Calculated properties

Rb2K2CdP2 in R-3m
functional: M06-2X
theoretical smallest direct gap: 2.958 eV

TiSnS$_{2}$Se$_{2}$ in C2/m
functional: vdW-DF3-opt2
E$_{form}$: -0.80 eV per atom

ordered Sr$_{2}$Ir$_{2}$GaSn$_{0.5}$Ge$_{0.5}$ in I4mm
functional: GGA-PBEsol
E$_{form}$: -0.52 eV per atom

Y$_{3}$Co$_{2}$Zn in P4/mmm
functional: PET-OMat-S (machine-learned potential)
E$_{form}$: -0.21 eV per atom

Rh$_{7}$Zn in Fm-3m
functional: GFN1-xTB (tight binding)
longitudinal wave speed c$_{L}$ in a polycrystal: 4.884 km/s
polycrystalline shear wave velocity: 2.637 km/s
θ$_{D}$ from elastic constants: 362.9 K

ordered La$_{4}$PTe$_{2}$Se$_{0.5}$S$_{0.5}$ in C2/m
functional: r²SCAN
E$_{form}$: -2.02 eV per atom

Y3Rh2PdIn3 in P-62m
functional: r²SCAN
unit-cell parameter a: 7.538 Å
lattice parameter c: 3.904 Å
volumetric mass density: 7.981 g/cc
average nearest-neighbor distance: 2.855 Å

W$_{3}$GaC$_{2}$ in P6$_{3}$/mmc, ε$_{biax}$ = -0.8% in the (0001) plane
functional: PET-MAD-S 1.6 (machine-learned potential)
strain energy: 1.056 meV atom⁻¹
⟨σ$_{∥}$⟩ (tension positive): -1.606 GPa

Ga$_{2}$In$_{2}$B$_{2}$AsSb$_{5}$ in Pmm2, under 4.5 GPa pressure
functional: HSE
theoretical smallest direct gap: 0.549 eV

SrBaZrVO6 in F-43m
functional: r²SCAN
volume per atom: 13.1 A^3/atom

Cu$_{3}$IrCd$_{8}$ in Pm-3m
functional: HSE
N(E) within ~0.4 eV of E$_{F}$: 0.348 states/eV per atom

Li$_{3}$MgRh$_{4}$Zn$_{4}$ in Cm
functional: HSE
theoretical bandgap energy: 0.00 eV

Sn2N2Se in P63/mmc
functional: r²SCAN
volume per atom: 15.9 A^3/atom

Nb2Si3C5 in I-4m2, -2.4% biaxial strain in the (001) plane
functional: r²SCAN
unit-cell parameter a: 3.118 Å
lattice parameter c: 23.72 Å
volumetric mass density: 4.754 g/cc
average nearest-neighbor distance: 1.932 Å
shortest C nearest-neighbour distance: 1.882 Å
d$_{max}$ from C to its first coordination shell: 2.091 Å

Cs$_{4}$WO$_{5}$ in I4
functional: SevenNet-l3i5 (machine-learned potential)
remark: without LO-TO splitting
highest optical phonon frequency at Γ: 779 cm⁻¹

SrTiO3 in R3c
functional: r²SCAN
theoretical smallest direct gap: 2.439 eV
expt.: SrTiO3 (Pm-3m): smallest direct gap 3.74 eV (photoelectrolysis quantum efficiency)

ZrRu3Ge2Si2 in Pm
functional: MACE-MPA-0 (machine-learned potential)
bulk modulus B: 148 GPa

Ta$_{3}$TiV$_{2}$Pt$_{2}$ in I4mm
functional: LDA
remark: doubtful: it includes the strain energy of another functional's geometry
E$_{form}$: -0.36 eV per atom

RuPtNi$_{4}$Si$_{6}$ in Pmm2
functional: GGA-PBEsol
volumetric mass density: 7.977 g/cc
average nearest-neighbor distance: 2.340 Å
unit-cell parameter a: 3.023 Å
lattice constant b: 3.327 Å
lattice parameter c: 14.48 Å
average of the 6 shortest interatomic distances from the Ru site: 2.422 Å

perovskite KNiF$_{3}$, ε$_{biax}$ = -0.75% in the (001) plane
functional: SevenNet-l3i5 (machine-learned potential)
volume per atom: 13.4 A^3/atom

Au$_{2}$CuSn in Fm-3m, under 6 GPa pressure
functional: GGA-PBEsol
lowest optical-branch frequency at the BZ center (negative for an imaginary mode): 91.54 cm⁻¹

CsCl-type NiAl
functional: LDA
N(E) within ~0.2 eV of E$_{F}$: 0.398 states/eV per atom
avg. Fermi velocity v$_{F}$: 7.561 10⁵ m/s

Pt2Ag3 in I4/mmm
functional: r²SCAN
volume per atom: 16.3 A^3/atom

HfCoC$_{2}$ in P4/nmm
functional: HSE
N(E) within ~0.2 eV of E$_{F}$: 0.292 states/eV per atom

BaIrF$_{6}$ in R-3m
functional: HSE
net spin moment: 0.12 Bohr magnetons per atom

In$_{2}$Ga$_{2}$BAs$_{5}$ in Imm2, Imm2-type order, 20% pairs of dissimilar atoms
functional: r²SCAN
volume per atom: 22.9 A^3/atom

Ir$_{3}$Pd in Pmmn
functional: GGA-PBEsol
θ$_{D}$ from elastic constants: 334.0 K

ordered Sc$_{0.75}$Al$_{0.25}$N in P2/m, ε$_{biax}$ = +1.5% in the (100) plane
functional: GGA-PBEsol
strain energy: 6.544 meV atom⁻¹
⟨σ$_{∥}$⟩ (tension positive): 6.647 GPa

MnFe$_{3}$Pt in I4mm
functional: GGA-PBEsol
E$_{form}$: 0.00 eV per atom

NaLiBeGeSe$_{4}$ in I-4, under uniaxial strain of +1% in the [001] direction, other dimensions fixed
functional: vdW-DF3-opt1
theoretical smallest direct gap: 2.335 eV

IrGa$_{2}$O$_{6}$ in Pnnm
functional: MACE-MPA-0 (machine-learned potential)
E$_{form}$: -1.37 eV per atom

CaPdPtGe$_{2}$ in I-4m2
functional: MACE-MPA-0 (machine-learned potential)
VRH shear modulus G: 21.47 GPa
Hill Young's modulus E$_{H}$: 59.46 GPa
C11: 125.7 GPa
C12: 43.92 GPa
C13: 80.21 GPa
C33: 125.1 GPa